r²SCAN run on Co2PtNiCu4 in P3m1, (11-20) surface, 5.1 Å film finished: surface energy = 1.9 J/m2
HSE06 run on TiMo₂NbC₄ in C2/m, (010)-oriented surface, thickness t = 4.6 Å finished: density of states within about 0.2 eV of the Fermi level = 0.300 states/eV per atom
B3PW91 run on BaCoP₂O₇ in P1̄ finished: calculated widest gap near the Fermi level = 4.760 eV, calculated gap between filled and empty levels = 4.760 eV, largest spin moment on one atom = 2.726 μB
LDA run on B2 RhIn, substitutional Ta impurity at the Rh site, x_Ta = 6.25% finished: density of states within about 0.4 eV of the Fermi level = 0.550 states/eV per atom
PBEsol run on TiCo₇Al₈ in Cmmm, middle one of the dopant pairs finished: density of states within about 0.4 eV of the Fermi level = 0.599 states/eV per atom, spin polarisation near the Fermi level = 18.97 %, net spin moment of the cell = 4.381 μB, largest spin moment on one atom = 0.551 μB, interaction energy of the pair (negative for attraction) = -0.470 eV
PBEsol run on ScMnCo2C in P2/m, Rh substituting for Co, 1 in 12 finished: substitution energy = -0.2 eV
r²SCAN run on Sr₂Ca₄La in P3m1 finished: lattice constant a = 3.991 Å, lattice constant c = 23.25 Å
r2SCAN+SOC run on BaAuIn₂Ge in I4mm, (100)-oriented surface, thickness t = 9.3 Å finished: work function = 3.7 eV
PBEsol+DMFT run on TiAu2 in I4/mmm, Mg substituting for Au, 25% Mg (remark: doubtful: the cells may differ in a second way, such as a distortion that only some of them made, so their differences needn't come from the stated change) finished: largest lasting moment of a d shell in the paramagnet = 0.789 μB, largest instantaneous moment of a d shell = 1.846 μB
revTPSS run on TlAlMo2O8 in P-3m1 (remark: doubtful: it includes the strain energy of another functional's geometry) finished: energy of formation = -2.0 eV/atom
r²SCAN run on U₄Re₇Si₆ in Im3̄m, neutral interstitial Si, 34-atom cell, chemical potentials of the pure elements finished: defect formation energy = 3.3 eV
r²SCAN run on TiCuSb in I4/mmm finished: density of states within about 0.2 eV of the Fermi level = 0.535 states/eV per atom
SevenNet-l3i5 (machine-learned potential) run on L10 VRh, substitutional Fe impurity at the vanadium site, site fraction 1/16 finished: substitution energy = 0.0 eV
PBEsol run on Li₂BaCd₂SiGe in C2/m finished: density = 5.201 g/cm³, mean distance to the nearest neighbour = 2.773 Å, lattice constant a = 17.45 Å, lattice constant b = 4.508 Å, lattice constant c = 7.831 Å, β of the conventional cell = 98.76 °
HISS run on IrCo in P6̄m2, (112̄0)-oriented surface, thickness t = 6.6 Å (remark: doubtful: it includes the strain energy of another functional's geometry) finished: surface energy = 1.4 J/m2
MS-B86bl run on La2Cu3Pd3Al in P1 (remark: doubtful: it includes the strain energy of another functional's geometry) finished: energy of mixing from La2Pd6Al and La2Cu6Al in the P-3m1 structure = -2.295 meV/atom
PBEsol run on ordered BaGeAs₁.₅P₀.₅ in C2 finished: volume = 27 Å³/atom
LDA run on In₅GaP₆ in C2, (100)-oriented surface, thickness t = 12.3 Å (remark: doubtful: the result may owe much to the strain of another method's geometry) finished: calculated smallest direct gap = 1.107 eV
HSEsol run on FrNbF₆ in R3̄, (112̄0)-oriented surface, thickness t = 12.2 Å finished: electron affinity = 3.7 eV
PBEsol run on CrPdP in P6̄2m, (101̄0)-oriented surface, thickness t = 21.9 Å finished: net moment = 1.0 μB/atom
PBEsol+D3(BJ) run on Ag₂HgSiSe₄ in Pmn2₁ (remark: doubtful: it includes the strain energy of another functional's geometry) finished: energy of formation = -0.1 eV/atom
HSE06 run on Cd₃Zn₃S₄Te₂ in Cm, neutral antisite Zn on the Cd sublattice (site 3 of 3), supercell size: 36 atoms finished: calculated widest gap near the Fermi level = 1.327 eV, calculated gap between filled and empty levels = 1.327 eV
HISS+SOC run on BaMgSi in Pnma, (010) surface, 9.5 Å film finished: calculated smallest direct gap = 0.594 eV
HSE06 run on LaCdInGaAl4 in P4mm (remark: doubtful: it includes the strain energy of another functional's geometry) finished: energy of formation = -0.2 eV/atom